r²SCAN run on Pt₃B₂ (011̄2) (R3̄c), terminated by Pt over B finished: specific surface energy = 1.4 J m-2
r²SCAN run on La3AgSiS7 (P63), (11-20) surface, ending in La over S, La and 2 S finished: specific surface energy = 0.8 J m-2
r2SCAN+rVV10 run on BaCuScTe₃ (0 0 1) (Cmcm), terminated by a half-occupied layer of BaCuTe over Te finished: specific surface energy = 0.6 J m-2
r²SCAN run on ZrNi₄Zn (1 0 0) (F4̄3m), terminated by a half-occupied layer of Zn over 2 Ni finished: specific surface energy = 2.2 J m-2
r2SCAN+U run on gillespite II (BaFeSi₄O₁₀), (0 0 1) surface plane, terminated by Ba over 2 O finished: specific surface energy = 0.6 J m-2
r²SCAN run on Hf₆N₅ (1 3 1) (C2/m), terminated by Hf₆N₅ over Hf₆N₅ finished: specific surface energy = 1.6 J m-2
r²SCAN run on Y₃RhSi₂ (1 0 1) (Pnma), terminated by Y over Y and YSi₂ finished: specific surface energy = 1.1 J m-2
r²SCAN run on Ni3Bi2S2 (C2/m), (111) surface, ending in half a plane of Ni over S finished: specific surface energy = 0.6 J m-2
r²SCAN run on ThIn3 (Pm-3m), (110) surface, ending in half a plane of In over ThIn finished: specific surface energy = 1.0 J m-2
r2SCAN+U run on 6H-A Ba₃NiSb₂O₉ (0001), terminated by a half-occupied layer of Ni over BaO₃ finished: specific surface energy = 1.0 J m-2
r²SCAN run on scheelite-type AgTcO₄ (1 1 2), terminated by O over O, O and O finished: specific surface energy = 0.2 J m-2
r²SCAN run on MoMn₂B₄ (0 0 1) (Immm), terminated by Mn over B finished: specific surface energy = 2.3 J m-2
r²SCAN run on Mn₅GeB₂ (1 0 1) (I4/mcm), terminated by a half-occupied layer of Mn over Mn and B finished: specific surface energy = 2.1 J m-2
r²SCAN run on HfNi₂Pt (1 1 1) (P4/mmm), terminated by HfNi₂Pt over HfNi₂Pt finished: specific surface energy = 2.1 J m-2
r²SCAN run on Bi₂Si₃O₉ (0001) (P6₃/m), terminated by Bi over 3 O finished: specific surface energy = 0.5 J m-2
r²SCAN run on La₂MgZnSe₅ (0 1 0) (Cmc2₁), terminated by Se over Se finished: specific surface energy = 0.5 J m-2
r²SCAN run on cubic inverse Heusler Mn₂RhGa (1 1 0), terminated by Mn₂RhGa over Mn₂RhGa finished: specific surface energy = 1.5 J m-2
r2SCAN+rVV10 run on C₆H₅Br₃Se (0 2 1) (C2/c), terminated by H (out of HBr) over a half-occupied layer of C₂H₂Br₂, H, C, C, Br (out of HBr) and H finished: specific surface energy = 0.1 J m-2
r2SCAN+rVV10 run on Sr₃Pd₄Bi₄ (1 0 0) (Immm), terminated by Sr₃Pd₄Bi₄ over Sr₃Pd₄Bi₄ finished: specific surface energy = 0.9 J m-2
r2SCAN+rVV10 run on Ba₈PdO₂ (1 1 0) (C2/m), terminated by Ba over Ba and O finished: specific surface energy = 0.3 J m-2
r²SCAN run on V₂CAs (101̄0) (P6₃/mmc), terminated by As (out of V₂As) over 2 V (out of V₂As) and 2 C finished: specific surface energy = 1.6 J m-2
r2SCAN+U run on BaNi(SO₄)₂ (1 1 0) (C2/m), terminated by O over S, O and 2 O finished: specific surface energy = 0.7 J m-2
r²SCAN run on Mg₃SeS₂ (1 0 3) (Immm), terminated by Mg₃SeS₂ over Mg₃SeS₂ finished: specific surface energy = 0.5 J m-2
r²SCAN run on LiInNb3Cl9 (P-1), (01-1) surface, ending in Cl over Cl, Cl and Li finished: specific surface energy = 0.1 J m-2